First-principles data

We ran RPBE//rev-vdW-DF2 on dissociation of adsorbed SiH3OC(CH3)(CHC(CH3)(O)) into acac* and SiH3* on Mo(111) (acac: acetylacetonate) (remark: it probably has a faster way to split; only an estimate, as no saddle converged; the top lies below the separated reactants or products) and found that its apparent activation energy relative to the gas-phase reactant is -1.78 eV.

When the reaction Ru(EtCp)(dmpd)* → Ru(CH3C(CH)CHC(CH2)CH3)(EtCp)* + H* on Ru(0001) precovered with 7.5 NH per nm² (1.59 nm² cell, dmpd: 2,4-dimethylpentadienyl) is calculated with optB88-vdW//rev-vdW-DF2 (remark: the same calculation in rev-vdW-DF2 missed its lab check on clean surfaces' barriers; any barrier to entering the layer is left out), the apparent activation energy relative to the gas-phase reactant is -0.19 eV.

When the reaction Cu(acac)2* → Cu(CH3C(O)CHC(CH2)O)(acac)* + H* on Al-terminated θ-CuAl2(001) precovered with 15.9 Al per nm² (1.83 nm² cell, acac: acetylacetonate) is calculated with optB88-vdW//rev-vdW-DF2 (remark: the same calculation in rev-vdW-DF2 missed its lab check on clean surfaces' barriers), the apparent activation energy relative to the gas-phase reactant is -3.23 eV.

When the reaction Ir(MeCp)(chd)* → Ir(cyclo[C(CH2)CHCHCHCH])(chd)* + H* on Ir(111) precovered with 7.4 O per nm² (1.61 nm² cell, chd: 1,3-cyclohexadiene) is calculated with optB88-vdW//rev-vdW-DF2 (remark: the same calculation in rev-vdW-DF2 missed its lab check on clean surfaces' barriers; the barrier may be too high, as the path starts above the reactants' lowest state; any barrier to entering the layer is left out), the apparent activation energy relative to the gas-phase reactant is 0.01 eV.